DFT results

crystal  space group  theory  calculated density [g/cm^3]  nearest-neighbor distance averaged over all atoms [Å]  lattice constant a [Å]  c [Å]  mean distance d$_{avg}$ of the 4 nearest atoms from the Au site [Å]
Au$_{4}$BC  P4/mmm  PBEsol  15.32  2.416  3.959  5.608  2.426